Simulation summary

r2SCAN run on monoclinic HfO2 (P21/c), Ba on Hf's site next to N on O's site finished: minimum computed energy of the pair at 3.84 Å relative to the pair at its shortest separation (total charge -3) = -0.52 eV, minimum computed energy of the pair at 4.02 Å relative to the pair at its shortest separation (total charge -3) = -0.42 eV, minimum computed energy of the pair at 4.24 Å relative to the pair at its shortest separation (total charge -3) = -0.44 eV, minimum computed energy of the pair at 4.36 Å relative to the pair at its shortest separation (total charge -3) = -0.47 eV, minimum computed energy of the pair at 4.45 Å relative to the pair at its shortest separation (total charge -3) = -0.38 eV, minimum computed energy of the pair at 4.49 Å relative to the pair at its shortest separation (total charge -3) = -0.16 eV